PBE0-D3(BJ)//ωB97X-D3(BJ) run on the gas-phase dissociative electron attachment e⁻ + In(OMe)2 → In(OMe)⁻ + OCH3 (remark: not checked against measurements) finished: thermochemical threshold at 0 K = 0.83 eV
B2GP-PLYP-D3(BJ)//ωB97X-D3(BJ) run on dissociative electron attachment to gas-phase SnCl2I yielding I⁻ and SnCl2 (remark: not checked against measurements) finished: thermochemical threshold at 0 K = -2.15 eV
PBE0-D3(BJ)//ωB97X-D3(BJ) run on gas-phase dissociative electron attachment e⁻ + ZrEt → Zr⁻ + C2H5 (remark: not checked against measurements; a ground state's spin is unsure; an atom's spin-orbit lowering may be too small) finished: thermochemical threshold at 0 K = 1.87 eV
ωB97M-V//ωB97X-D3(BJ) run on ZnF⁺ + I + 2e⁻ channel in electron ionization of gaseous ZnFI (remark: not checked against measurements) finished: thermochemical threshold at 0 K = 12.57 eV
ωB97M-V//ωB97X-D3(BJ) run on dissociative electron attachment to gas-phase CCl3Br yielding Cl⁻ and CCl2Br (remark: not checked against measurements) finished: thermochemical threshold at 0 K = -0.66 eV
r²SCAN-D4//ωB97X-D3(BJ) run on reaction SiCl3(SH)(g) + e⁻ → SiCl2(SH)⁻(g) + Cl(g) (remark: not checked against measurements) finished: thermochemical threshold at 0 K = 2.04 eV
PBE0-D3(BJ)//ωB97X-D3(BJ) run on dissociative electron attachment to gas-phase WO2Br yielding Br⁻ and WO2 (remark: not checked against measurements) finished: thermochemical threshold at 0 K = 1.00 eV
PBE0-D3(BJ)//ωB97X-D3(BJ) run on the gas-phase dissociative electron attachment e⁻ + c-C6H12 → C6H11⁻ (SMILES [CH]1CCCCC1) + H, parent molecule: cyclohexane (remark: not checked against measurements) finished: thermochemical threshold at 0 K = 4.15 eV